{"compound": "gaseous LaS", "system": "name: lanthanum monosulfide", "method": "binary-encounter-Bethe (BEB) theory on Hartree-Fock orbitals with an ωB97M-V threshold", "remark": "not checked against measurements; Hartree-Fock's electronic state may differ from DFT's", "total electron-impact ionization cross section at 50 eV [Å²]": 12.6, "total electron-impact ionization cross section at 70 eV [Å²]": 12.0, "total electron-impact ionization cross section at 100 eV [Å²]": 10.7, "total electron-impact ionization cross section at 200 eV [Å²]": 7.61, "total electron-impact ionization cross section at 500 eV [Å²]": 4.13, "total electron-impact ionization cross section at 1000 eV [Å²]": 2.43}
{"compound": "gaseous AlMeBr", "system": "name: bromo(methyl)aluminium", "method": "binary-encounter-Bethe (BEB) theory on Hartree-Fock orbitals with an ωB97M-V threshold", "remark": "not checked against measurements", "total electron-impact ionization cross section at 50 eV [Å²]": 10.4, "total electron-impact ionization cross section at 70 eV [Å²]": 10.4, "total electron-impact ionization cross section at 100 eV [Å²]": 9.63, "total electron-impact ionization cross section at 200 eV [Å²]": 7.14, "total electron-impact ionization cross section at 500 eV [Å²]": 3.98, "total electron-impact ionization cross section at 1000 eV [Å²]": 2.36}
{"compound": "gaseous SiH2(py)", "system": "name: dihydrido(pyridine)silicon", "method": "binary-encounter-Bethe (BEB) theory on Hartree-Fock orbitals with an ωB97M-V threshold", "remark": "not checked against measurements", "total electron-impact ionization cross section at 50 eV [Å²]": 16.0, "total electron-impact ionization cross section at 70 eV [Å²]": 16.5, "total electron-impact ionization cross section at 100 eV [Å²]": 15.7, "total electron-impact ionization cross section at 200 eV [Å²]": 12.2, "total electron-impact ionization cross section at 500 eV [Å²]": 7.01, "total electron-impact ionization cross section at 1000 eV [Å²]": 4.23}
{"compound": "gaseous Ir(PMe3)", "system": "name: (trimethylphosphine)iridium", "method": "binary-encounter-Bethe (BEB) theory on Hartree-Fock orbitals with an ωB97M-V threshold", "remark": "not checked against measurements; Hartree-Fock's electronic state may differ from DFT's", "total electron-impact ionization cross section at 50 eV [Å²]": 18.9, "total electron-impact ionization cross section at 70 eV [Å²]": 19.5, "total electron-impact ionization cross section at 100 eV [Å²]": 18.7, "total electron-impact ionization cross section at 200 eV [Å²]": 14.6, "total electron-impact ionization cross section at 500 eV [Å²]": 8.47, "total electron-impact ionization cross section at 1000 eV [Å²]": 5.11}